First-principles data

Crystal; Case; Functional; d_min(Fe–Te), q = +2 [Å]; d_min(Fe–Mo), q = 0 [Å]; d_min(Fe–Mo), q = -1 [Å]
hexagonal MoTe2; Fe interstitial defect (Fe_{i}); DD-RSH-CAM; 2.77; 2.38; 2.42